With r²SCAN on HSE06 geometries, we obtain for Ni_B in boron nitride in F4̄3m (charge 0, spin 3/2, about Td symmetry, nucleus: B with 4 N at 1.55 to 1.56 Å, 5.12 Å from the atom with the most spin, mean of 12 alike) (remark: in a test radical the isotropic part was over 25% off the all-electron value) a ¹¹B isotropic HFCC of 0.27 MHz and a ¹¹B anisotropic hyperfine constant b (A∥ = a + 2b) of 0.22 MHz.